Calculated properties

r²SCAN ΔSCF on r²SCAN+rVV10 geometries run on AlN(0001) with a 3:4 ratio of adsorbed F to top-layer Al, surface Al atom (bonded to 3 N and F; 1.8 Å below the adsorbate-free surface's top heavy atom) beside intact adsorbed HF, at a coverage of 1.00/nm² (remark: its lab check passed, but had no case like this; the slab has an unscreened polarization field; partly dissociated, with a bond stretched by over 18%; the slab's own field lowers the top's lines by roughly 0.55 eV against the substrate's; a bond of the surface opens) finished: core-level Al 2p3/2 binding-energy shift (relative to the substrate's own line) = 0.98 eV, initial-state part of the Al 2p3/2 shift (relative to the substrate's own line) = 0.68 eV
r²SCAN ΔSCF on r²SCAN+rVV10 geometries run on β-Si3N4(10-10) surface with 4.5 NH2 and 4.5 NH groups per nm², Al atom (bonded to 3 C, and to N of the surface) of intact adsorbed AlMe3, at a coverage of 0.76/nm² (remark: not checked against measurements) finished: core-level Al 2p3/2 binding-energy shift (relative to Al bonded to 3 C in gaseous AlMe3) = -2.81 eV, initial-state part of the Al 2p3/2 shift (relative to Al bonded to 3 C in gaseous AlMe3) = -1.51 eV, final-state (screening) part of the Al 2p3/2 shift (relative to Al bonded to 3 C in gaseous AlMe3) = -1.30 eV
HSE06 ΔSCF on r²SCAN+rVV10 geometries run on clean α-Al2O3(0001) surface, surface Al atom (bonded to 3 O, and to N of the adsorbate; 0.3 Å above the adsorbate-free surface's top heavy atom) beside intact adsorbed HNEtMe, at a coverage of 0.73/nm² finished: core-level Al 2p3/2 binding-energy shift (relative to the substrate's own line) = -0.43 eV
RPBE ΔSCF on r²SCAN+rVV10 geometries run on bare Mo(110) slab, Al atom (in C2H6Al; bonded to 2 C, and to 3 Mo of the surface) of the adsorbed product of the step AlHMe2 → AlMe2* + H*, at a coverage of 0.89/nm² (remark: not checked against measurements; the product may have lower forms) finished: core-level Al 2p3/2 binding-energy shift (relative to Al bonded to H and 2 C in gaseous AlHMe2, after adding the adsorbate-free surface's work function) = -3.00 eV
RPBE ΔSCF on r²SCAN+rVV10 geometries run on bare Cu(111) slab, Al atom (bonded to 3 H and N, and to 3 Cu of the surface) of intact adsorbed AlH3(NEtMe2), at a coverage of 1.14/nm² (remark: not checked against measurements; at best metastable, as a reacted form is lower) finished: core-level Al 2p3/2 binding-energy shift (relative to Al bonded to 3 H and N in gaseous AlH3(NEtMe2), after adding the adsorbate-free surface's work function) = -0.45 eV
r²SCAN ΔSCF on r²SCAN+rVV10 geometries run on (111) surface of TiN with a full oxygen overlayer where the next nitrogen layer would lie and hydrogen on every third oxygen atom, Al atom (in C2H6Al; bonded to 2 C, and to 2 O of the surface) of the adsorbed product of the step O-H* + AlMe3 → O-AlMe2* + CH4, at a coverage of 1.08/nm² (remark: not checked against measurements; an idealized termination; the product may have lower forms) finished: core-level Al 2p3/2 binding-energy shift (relative to Al bonded to 3 C in gaseous AlMe3, after adding the adsorbate-free surface's work function) = -2.16 eV, initial-state part of the Al 2p3/2 shift (relative to Al bonded to 3 C in gaseous AlMe3, after adding the adsorbate-free surface's work function) = -0.20 eV, final-state (screening) part of the Al 2p3/2 shift (relative to Al bonded to 3 C in gaseous AlMe3, after adding the adsorbate-free surface's work function) = -1.96 eV
HSE06 ΔSCF on r²SCAN+rVV10 geometries run on hydroxylated monoclinic HfO2(001), with 7.6 bridging OH per nm², Al atom (in CH3AlCl; bonded to C and Cl, and to 3 O of the surface) of the adsorbed product of the step O-H* + AlMe2Cl → O-AlMeCl* + CH4, coverage 0.95 per nm² (remark: not checked against measurements; the product may have lower forms) finished: core-level Al 2p3/2 binding-energy shift (relative to Al bonded to 2 C and Cl in gaseous AlMe2Cl) = -1.87 eV
RPBE ΔSCF on r²SCAN+rVV10 geometries run on Ir(111) with one fcc-bound O atom per four top-layer Ir atoms (2×2 periodicity), Al atom (bonded to C and 2 Cl, and to O of the surface) of intact adsorbed AlMeCl2, at a coverage of 0.98/nm² (remark: not checked against measurements; at best metastable, as a reacted form is lower) finished: core-level Al 2p3/2 binding-energy shift (relative to Al bonded to C and 2 Cl in gaseous AlMeCl2, after adding the adsorbate-free surface's work function) = -2.46 eV
r²SCAN ΔSCF on r²SCAN+rVV10 geometries run on fluorinated wurtzite ZnO(10-10) (F coverage 11.9 nm⁻²), Al atom (in C2H6Al; bonded to 2 C, and to F and O of the surface) of reacted AlMe2Cl (split into C2H6Al (on F, O and Zn) and Cl (on Zn)), at a coverage of 0.75/nm² (remark: not checked against measurements; the surface is metastable, as it has a lower form; other products may be lower) finished: core-level Al 2p3/2 binding-energy shift (relative to Al bonded to 2 C and Cl in gaseous AlMe2Cl) = -0.44 eV, initial-state part of the Al 2p3/2 shift (relative to Al bonded to 2 C and Cl in gaseous AlMe2Cl) = 0.76 eV, final-state (screening) part of the Al 2p3/2 shift (relative to Al bonded to 2 C and Cl in gaseous AlMe2Cl) = -1.20 eV
r²SCAN ΔSCF on r²SCAN+rVV10 geometries run on amorphous SiO2 with 4.1 OH groups/nm², Al atom (in AlBr; bonded to Br, and to 3 O of the surface) of the adsorbed product of the step O-H* + O-AlBr2* → (O)2AlBr* + HBr (earlier: AlBr3 monomer binds at O-H and loses Br as HBr), at a coverage of 0.69/nm² (remark: not checked against measurements; one small patch, and a learned potential made the glass; the surface is metastable, as it has a lower form; the product may have lower forms) finished: core-level Al 2p3/2 binding-energy shift (relative to Al bonded to 3 Br in gaseous AlBr3) = -1.37 eV, initial-state part of the Al 2p3/2 shift (relative to Al bonded to 3 Br in gaseous AlBr3) = -1.20 eV, final-state (screening) part of the Al 2p3/2 shift (relative to Al bonded to 3 Br in gaseous AlBr3) = -0.17 eV